[SevenNet-0 (machine-learned potential)] AlGaO6Sc2 (space group R3): V/N = 10.5 Å³ per atom
[PBE+D4] Al4As5B (space group Imm2) (remark: doubtful: it includes the strain energy of another functional's geometry): formation energy from the elements = -0.24 eV per atom
[revPBE] Bi2S3Sb2Te3, Ti_Sb center (6-fold site) in a sheet, on 1 of 4 sublattice sites (remark: doubtful): total magnetization of the cell = 1 Bohr magnetons
[DFT-PBE] CoNiPd (space group P3m1) (remark: without LO-TO splitting): top zone-centre optical mode = 262 cm-1